O6PbSrTiZr [#25]; MACE-MPA-0+D3(BJ) (machine-learned potential); max. Γ phonon freq. (computed cell) 759.6 cm-1